## SiO2/GaN stack with interfaces on the polar GaN faces, N vacancy (charge -1; 1.3 Å into the GaN from the interface at the Ga face (0001) of GaN; nearest its centre are O at 0.3 Å, Ga at 2.0 Å and Ga at 2.0 Å) in a stack
PBEsol on HSE06 geometries results
remark: atoms' shifts narrowly missed their lab check; one small model of the interface; atoms move off their sites
defect-induced chemical shift of the nitrogen 1s binding energy (initial state, one atom, higher-valued of 2 environments at 3.1 Å from the defect centre): -0.60 eV
mean initial-state N 1s core-level shift (CLS) in binding energy due to the defect for 3 atoms at 3.2 Å from its centre (lower in value of 2 inequivalent sets there): -0.34 eV
defect-induced chemical shift of the nitrogen 1s binding energy (initial state, one atom, higher-valued of 2 environments at 3.2 Å from the defect centre): -0.24 eV
initial-state O 1s XPS shift produced by the defect at a single atomic site 3.2 Å from its center: -0.31 eV
defect-induced initial-state N 1s binding-energy shift for one atom 3.3 Å from the defect center (lower-valued of 2 site types at that distance): -1.27 eV
change in N 1s binding energy on introducing the defect (initial-state model, 2-atom average for the higher-valued of 2 kinds of site 3.3 Å from the defect centre): -0.31 eV